Calculated properties

DFT-r2SCAN run on orthorhombic SnHf2SiO8 (Cmmm, no. 65) finished: crystallographic density Dx = 7.823 g cm⁻³, ⟨dNN⟩ = 1.911 Å, a = 6.568 Å, b = 6.617 Å, lattice parameter c = 6.172 Å, Hf-site bond length averaged over the 6 nearest neighbours = 2.072 Å
DFT-r2SCAN run on orthorhombic nickel monophosphide (Cmcm, no. 63) finished: crystallographic density Dx = 6.148 g cm⁻³, ⟨dNN⟩ = 2.267 Å, a = 3.235 Å, b = 9.554 Å, lattice parameter c = 3.135 Å, P-site bond length averaged over the 2 nearest neighbours = 2.284 Å